Calculated properties

With LDA, we obtain for (Bi, H) co-doped rutile TiO₂ (1 Ti-site Bi and 1 interstitial H in 8 f.u.) (lowest-energy configuration found, relaxed to zero stress, space group P1, parent rutile axes with a ≤ b) (remark: not checked against measurements; undoped rutile TiO2 comes out much too soft; includes local shifts around the defects) a mean Ti polar displacement ⟨ua⟩ of 0.075 Å, an average Ti polar off-centering along b of 0.053 Å and an avg. Ti polar shift ∥ c of 0.005 Å.
Calculations on Hf-site La (La_Hf) in ordered Hf₀.₅Zr₀.₅O₂ in Pc (polar orthorhombic phase, Hf and Zr in alternate (001) planes, charge +1, spin 1, about C1 symmetry, nucleus: Hf with 7 O at 2.01 to 2.24 Å, 2.2 Å from the atom with the most spin) with r2SCAN on HSE06 geometries (remark: a lower, rearranged state exists; the defect's images may have set the spin's place) yield a ∫(ρ↑ − ρ↓) dV over the atom's Voronoi cell of -0.015 electrons.
With optB88-vdW//rev-vdW-DF2, we obtain for the reaction of adsorbed TaCl₅ with adsorbed Al to form adsorbed TaCl₄ and adsorbed AlCl on the Al-terminated (110) facet of Al₃Ta (remark: the same calculation in rev-vdW-DF2 missed its lab check; a lower path, on which other bonds change too, may exist) an energy barrier measured from the isolated adsorbed reactants of 0.81 eV.
With PW6B95-D3(BJ)//ωB97X-D3(BJ), we obtain for the gas-phase protolysis Si(CH3)3(N(CH3)2) + HCl → SiCl(CH3)3 + HN(CH3)2 (remark: the same calculation in ωB97M-V missed its lab check on activation energies) an activation enthalpy ΔH‡ at 298 K for the singlet pathway from isolated reactants of 7.9 kJ mol⁻¹.
Calculations on the gas-phase reaction BMe2(NEtMe) → BMe2 + NEtMe with a collision-limit estimate on r2SCAN-D4//PBE0-D3(BJ) (remark: not checked against measurements) yield a log10(k∞,max/s⁻¹) at 200 °C of -31.9, a log10(k∞,max/s⁻¹) at 300 °C of -22.7 and a log10(k∞,max/s⁻¹) at 400 °C of -16.3.
With HSE06-D3(BJ)//r2SCAN+rVV10 with a ωB97M-V cluster correction, we obtain for the etch step (*Si)SiHCl2 + HF(g) + H2O(g) → *SiH + H2O(g) + SiHCl2F(g) (HF breaking the last Si-Si back bond, with H2O as the proton's relay) on Si(111) with a single hydrogen atom chemisorbed on each first-layer silicon atom (simulation box with 1.15 nm² in-plane area) (remark: not checked against measurements) a combined adsorption energy E_ads of both molecules in the pre-reaction complex (negative if favourable) of -0.72 eV, an energy of the separated products relative to the separated reactants of -1.04 eV, an energy of reaction from infinitely separated reactants to surface-bound products prior to desorption of -1.56 eV and an E_des (both gaseous products together) of 0.53 eV.
With LAK on r2SCAN geometries, we obtain for an In atom (bonded to 6 O at 2.00 to 2.57 Å) in In-Ga-O in the amorphous phase (In:Ga at. ratio 1:5) (defect-free, melt-quenched sample 2) (remark: such values missed their lab check, which had only other elements; a learned potential made the glass) a C_Q (e²qQ/h) of ¹¹⁵In of -427 MHz.
Calculations on the reaction CoCp2* → Co(cyclo[CCHCHCHCH])(Cp)* + H* on Co/Si-terminated CoSi(100) with optB88-vdW//rev-vdW-DF2 (remark: the same calculation in rev-vdW-DF2 missed its lab check) yield a forward activation barrier from the adsorbed reactant of 0.24 eV and an ETS − E(gas-phase reactant) of -1.18 eV.
Calculations on potassium interstitial in amorphous SiOCN with 11% hydrogen (charge state +1, EF at midgap, averaged over the lowest-energy site of each cell) with r2SCAN (remark: not checked against measurements; the glass is a bond-switching model) yield a formation energy in the K-rich limit (bulk K reference) of -1.74 eV and a solution energy with a gas-phase K atom as reference of -2.58 eV.
Calculations on the gas-phase ligand exchange Ru(C2H5)Cp(CO)2 + AlH3 → RuHCp(CO)2 + AlH2(C2H5) with r2SCAN-D4//ωB97X-D3(BJ) (remark: not checked against measurements) yield an enthalpy of reaction at 298 K of -58.3 kJ mol⁻¹.
With r2SCAN-D4//ωB97X-D3(BJ), we obtain for the gas-phase dissociation InH(NMe2)2 → In(NMe2)2 + H (remark: not checked against measurements) a bond cleavage energy at 0 K of 2.71 eV.
Calculations on Si-site Bi (Bi_Si) in alpha-quartz SiO₂ (total spin moment of 0 μB in the +1 charge state and 1 μB in the 0 charge state) with r2SCAN (remark: such energies were too low in their lab check) yield a vertical optical emission energy, conduction band to defect, charge +1 before capture of 4.25 eV, a vertical photoionisation energy for electron release from charge state 0 of 6.51 eV, a photon energy of vertical emission on hole capture at charge 0, if radiative of 0.10 eV and a Franck-Condon photoionization energy for hole release from charge +1 of 2.36 eV.
Calculations on H₃O⁺-mediated Si–C bond hydrolysis in Si(OH)₂F–CH₃ (low-k SiCOH cluster model) in aqueous solution (microsolvated by 3 extra waters, 1 mol/L etchant, associative route) with ωB97M-V/SMD//B3LYP-D4 (remark: this method missed its lab check; the change with temperature is unreliable; probably too high, as the hydronium must stay beside the bond) yield an overall free-energy barrier ΔG‡ (80 °C, largest climb from the reactants or any earlier minimum) of 204.5 kJ mol⁻¹, a log10 of the reaction rate per bond in 1/s from the Eyring equation at 80 °C with 1 M etchant of -17.4, an overall free-energy barrier ΔG‡ (160 °C, largest climb from the reactants or any earlier minimum) of 221.3 kJ mol⁻¹ and a log10 of the reaction rate per bond in 1/s from the Eyring equation at 160 °C with 1 M etchant of -13.7.
With CCSD(T)//ωB97X-D3(BJ), we obtain for the gas-phase dissociative ionization e⁻ + Ru(CO)2(CNMe) → Ru(CO)2 + CNMe⁺ + 2 e⁻ (CNMe: methyl isocyanide) (remark: not checked against measurements) a thermochemical threshold Eth(0 K) of 13.14 eV.
Calculations on the metal atom (of those within 4 Å) whose 1s level changes most at an O vacancy (charge +2) in amorphous InGaZnO₄ with a low mass density of 5.24 g cm⁻³ with r2SCAN ΔSCF (remark: not checked against measurements; a learned potential made the glass; some sites aren't minima in HSE06; some sites include a lasting rearrangement of the glass) yield an intersite spread in the chemical shift of the In 3d photoelectron binding energy (1σ, restricted to the 5 sites where that atom is In) of 0.36 eV.
Calculations on dissociative ionization of gas-phase InFI₂ by electron impact to give InFI⁺ + I + 2e⁻ with CCSD(T)//ωB97X-D3(BJ) (remark: not checked against measurements) yield a thermochemical threshold Eth(0 K) of 10.58 eV.